Computed values

Calculations on an ultrathin sheet of RaGa$_2$Br$_6$ (radium gallium bromide) [R3] (2-layer stack) with r2SCAN+D3(BJ) yield a m$_e$* of 1.04 m_e.
With N12-SX, we obtain for CaAlSiN3 [P21] a m$_e$* of 1.02 m_e.
With HSE12, we obtain for NbCs$_2$SeCl$_5$ [I4mm] a m$_e$* of 2.38 m_e.
Calculations on Tl5F3Br2 [C2/m] with DFT-r2SCAN yield a m$_e$* of 0.51 m_e.
Calculations on strontium pyrovanadate [C2/m] with DFT-r2SCAN (remark: doubtful) yield a m$_e$* of 2.34 m_e.
With DFT-r2SCAN, we obtain for HgCdZn$_2$TeSe$_3$ [Cm] a m$_e$* of 0.08 m_e.
With r2SCAN+rVV10, we obtain for an ultrathin sheet of TiSnPtSe$_6$ (titanium tin platinum selenide) [P312] (2-layer stack) a m$_e$* of 0.80 m_e.
Calculations on a sheet of ScSeCl [Pmmn] (1 layer) with DFT-r2SCAN yield a m$_e$* of 1.41 m_e.
With DFT-PBEsol, we obtain for SnHfS$_3$ (tin hafnium sulfide) [Pnma] a m$_e$* of 0.58 m_e.
With DFT-HSE06, we obtain for HgB2SnO6 [R-3] a m$_e$* of 0.45 m_e.
With LDA (VWN), we obtain for an ultrathin sheet of AcFBrI [R3m] (number of layers: 1) a m$_e$* of 0.52 m_e.
With DFT-HSE06, we obtain for Cs2AgAuCl4F2 [Fmmm] (remark: doubtful: two programs disagree under PBEsol) a m$_e$* of 1.17 m_e.